Compound & Space group & Case & Functional & Result \\
\hline
SrPtZn & P4/nmm & neutral Sr on the Zn site, 24-atom supercell & v2-sregTM & density of states N(E) averaged over approximately E$_F$ ± 0.4 eV 0.380 states/eV per atom \\
Cd6S5Se & P2/m & neutral H interstitial, 48-atom cell & DFT (PBEsol) & density of states N(E) averaged over approximately E$_F$ ± 0.4 eV 0.058 states/eV per atom \\
Ti$_7$Co$_6$ & R$\bar{3}$m & - & HISS & density of states N(E) averaged over approximately E$_F$ ± 0.4 eV 0.667 states/eV per atom \\
Pt2Si3 & P63/mmc & Pb substituting for Pt, 1 in 12 & DFT (r2SCAN) & density of states N(E) averaged over approximately E$_F$ ± 0.4 eV 0.275 states/eV per atom \\
Ti$_3$InN & C2/m & Si on the In site, site fraction 1/6 & DFT (PBEsol) & density of states N(E) averaged over approximately E$_F$ ± 0.4 eV 0.640 states/eV per atom \\
Ba$_8$Sb$_5$Te & I$\bar{4}$ & neutral N interstitial, 28-atom supercell & HSEsol & density of states N(E) averaged over approximately E$_F$ ± 0.4 eV 0.552 states/eV per atom \\
Zr$_3$AlN & Cmcm & Hf on the Zr site (14-fold site), Hf doping level: 5.56% & DFT (PBEsol) & density of states N(E) averaged over approximately E$_F$ ± 0.4 eV 0.607 states/eV per atom \\
Cd$_4$Pt$_4$SiGe$_3$ & Pm & - & DFT (PBEsol) & density of states N(E) averaged over approximately E$_F$ ± 0.4 eV 0.321 states/eV per atom; mixing energy relative to CdPtSi and CdPtGe in the Pnma structure -1.331 meV atom⁻¹ \\
Hf$_5$NbN$_6$ & R32 & vanadium on the Hf site (site 2 of 2), site fraction 1/20 & hybrid DFT (HSE06) & density of states N(E) averaged over approximately E$_F$ ± 0.4 eV 0.240 states/eV per atom \\
Y$_5$HfN$_6$ & C2/m & - & HSE12s & density of states N(E) averaged over approximately E$_F$ ± 0.4 eV 0.112 states/eV per atom \\
LaPd$_4$Ga & Cmmm & Pb on the Ga site, site fraction 1/6 & DFT (LDA) & density of states N(E) averaged over approximately E$_F$ ± 0.4 eV 0.382 states/eV per atom \\
Ni$_3$InSnS$_2$ & R$\bar{3}$m & Zn on the In site, site fraction 1/4 & r²SCAN+SOC & density of states N(E) averaged over approximately E$_F$ ± 0.4 eV 0.432 states/eV per atom \\
Ti$_6$AlPb & P$\bar{3}$m1 & - & optB88-vdW & density of states N(E) averaged over approximately E$_F$ ± 0.4 eV 1.170 states/eV per atom \\
Ti$_6$Ga$_2$C & P$\bar{6}$2m & Ta on the Ti site (14-fold site), site fraction 1/18 & hybrid DFT (HSE06) & density of states N(E) averaged over approximately E$_F$ ± 0.4 eV 0.442 states/eV per atom \\
Mg$_4$NiZn & Fmmm & Au on the Mg site (site 2 of 2), site fraction 1/16 & DFT (PBEsol) & density of states N(E) averaged over approximately E$_F$ ± 0.4 eV 0.416 states/eV per atom \\
Sr$_3$Co$_2$RhIr$_3$Ge$_6$ & F222 & - & MS-PBEl & density of states N(E) averaged over approximately E$_F$ ± 0.4 eV 0.333 states/eV per atom \\